First-principles data

Compound & Space group & Functional & Result \\
\hline
Al5Si & P-62m & r2SCAN meta-GGA & colour CIELAB (L*) 97; colour CIELAB (a*) 0.00; colour CIELAB (b*) 0.00; colour CIELAB (C*) 0.00 \\
C7H6O2 & P21/c & r2SCAN+rVV10 shifted to the HSE06 gap & refractive index at long wavelengths 1.82; electronic permittivity 3.33; refractive index at 589 nm 1.90; birefringence at long wavelengths 0.521; birefringence at 589 nm 0.601; Abbe number 15 \\
Ca3Cu2Al2 & Pbcm & r2SCAN meta-GGA & field gradient Vzz (Cu) 5.61 ×10²¹ V/m²; field gradient's asymmetry (Cu) 0.15; quadrupole coupling size (Cu) 29.8 MHz; highest NQR line (Cu) 15.0 MHz \\
U2Al3C4 & P63/mmc & r2SCAN meta-GGA & interband ε2 (3 eV) 10; interband ε2 (5 eV) 9.0 \\
RbTlFe2Br8 & P-1 & r2SCAN+U+rVV10 shifted to the HSE06 gap & refractive index at 589 nm (at 34° from b) 1.96; refractive index at 589 nm (at 56° from b) 2.01; refractive index at 589 nm (at 36° from c) 2.04 \\
Mg2Ir5AlP2 & P4/mbm & r2SCAN meta-GGA & interband ε2 (0.5 eV) 56; interband ε2 (0.75 eV) 41; interband ε2 (1 eV) 23; interband ε2 (1.25 eV) 19; interband ε2 (1.5 eV) 13; interband ε2 (2 eV) 11 \\
CsMgPuTe3 & Cmcm & r2SCAN+rVV10 & nearest neighbours (Mg–Te) 2.76 Å; nearest neighbours (Pu–Te) 3.16 Å; nearest neighbours (Cs–Te) 3.81 Å \\
C10H10F2N2O4 & P21 & r2SCAN+rVV10 & electron mass (along b) 4.0 m_e \\
Cs2CuPuI6 & C2/m & r2SCAN+rVV10 & distance to the next valence band of its spin 0.07 eV \\
PdRu2O6 & P321 & r2SCAN meta-GGA & net moment 0.00 μB/atom \\
Sc3FeGe3 & C2/m & r2SCAN meta-GGA & elastic constant (C44) 71.5 GPa; elastic constant (C55) 52.7 GPa; elastic constant (C66) 70.6 GPa; elastic constant (C15) -3.5 GPa; elastic constant (C25) 2.4 GPa; elastic constant (C35) 5.5 GPa \\
NaPbYBr6 & P-31c & r2SCAN shifted to the HSE06 gap + spin-orbit coupling & onset of direct absorption at 1 per μm 3.60 eV; computed onset above band gap 0.13 eV; onset of direct absorption at 10 per μm 3.83 eV; direct absorption at 589 nm 0.00 per μm; efficiency of an ideal solar cell 0.5 μm thick by direct absorption 0.8 % \\
SrSF & Cmce & r2SCAN meta-GGA & mean Bader charge (Sr) 1.64 e; mean Bader charge (S) -0.77 e; mean Bader charge (F) -0.87 e \\
CaRh3Sn2 & P6mm & r2SCAN meta-GGA & nearest neighbours (Rh–Sn) 2.64 Å; nearest neighbours (Ca–Rh) 3.01 Å \\
olivine-type NaLuGeO4 & - & r2SCAN meta-GGA & electron density of states mass 0.42 m_e; effective density of conduction states at 300 K 6.9e+18 per cm³; distance to the next conduction band 1.24 eV; hole mass 4.3 m_e; hole density of states mass 5.8 m_e; effective density of valence states at 300 K 3.5e+20 per cm³ \\
ScMgAg & Pnma & r2SCAN meta-GGA & plasma frequency 3.09 eV; rms Fermi velocity 3.16 ×10⁵ m/s; resistivity times mean free path 17.7 ×10⁻¹⁶ Ω m²; lowest plasma frequency 2.63 eV; highest plasma frequency 3.32 eV; resistivity times mean free path along best axis 16.0 ×10⁻¹⁶ Ω m² \\
TaNb2Ir & Ama2 & r2SCAN meta-GGA & states at the Fermi level per eV per atom of its element (Ta 5d) 0.36; states at the Fermi level per eV per atom of its element (Nb 4d) 0.48; states at the Fermi level per eV per atom of its element (Ir 5d) 0.27 \\
Y4IrTe2Se & P2/m & r2SCAN+rVV10 & nearest neighbours (Y–Ir) 2.77 Å; nearest neighbours (Y–Se) 2.92 Å; nearest neighbours (Y–Te) 3.08 Å \\
CsNaTcO4 & I-4 & r2SCAN+rVV10 shifted to the HSE06 gap & refractive index at long wavelengths 1.69; electronic permittivity 2.85; refractive index at 589 nm 1.95; birefringence at long wavelengths 0.062; birefringence at 589 nm 0.290; onset of direct absorption at 1 per μm 2.10 eV \\
Li3Pa3VSe8 & R-3m & r2SCAN meta-GGA & net moment 0.47 μB/atom \\
RhSeBr & P21/m & r2SCAN+rVV10 & electron mass (at 9° from the normal to the ab plane) 0.26 m_e; electron mass (at 9° from a) 0.72 m_e; electron mass (along b) 0.87 m_e \\
BaAg2F4 & I41/a & r2SCAN meta-GGA & distance to the next valence band 0.00 eV \\
BaPdGa2Ge & I4mm & r2SCAN meta-GGA & bulk modulus 68 GPa \\
Cs2Co3F8 & C2/m & r2SCAN+U & energy above hull 44 meV/atom; density 4.27 g/cm³ \\